Simulation summary

| crystal | case | functional | Hirshfeld spin population on the Br atom | Hirshfeld spin population on the I atom |
|---|---|---|---|---|
| gaseous SiCl2BrI⁻ | doublet, anion of: bromodichloroiodosilane | ωB97X-D3(BJ) | 0.20 | 0.31 |